Calculated properties

PBEsol gives ordered ZrNbAl0.75Ga0.25 in Amm2, #38 (remark: doubtful: the cell and its end members may not have kept one structure) a ΔE_mix vs. I4/mmm ZrNbGa and I4/mmm ZrNbAl of 0.933 meV/atom.
HSE06 gives Zr2Nb2AlGa in Cmcm (remark: doubtful: the cell and its end members may not have kept one structure) a ΔE_mix vs. I4/mmm ZrNbGa and I4/mmm ZrNbAl of 1.825 meV/atom.